Calculated properties

Formula & Symmetry & Theory & Result \\
\hline
Ge$_{2}$SeTe & R3m, rhombohedral & DFT-LDA & elastic constant C33 58.00 GPa; elastic constant C44 14.04 GPa; Poisson's ratio (Hill average) 0.315 \\
Cd$_{4}$Zn$_{2}$STe$_{5}$ & P3m1, trigonal & GGA-PBEsol & elastic constant C33 82.46 GPa; elastic constant C44 13.85 GPa; Poisson's ratio (Hill average) 0.355; longitudinal speed of sound in a polycrystal 3.354 km/s; transverse speed of sound in a polycrystal 1.590 km/s; elastic Debye temperature 170.4 K \\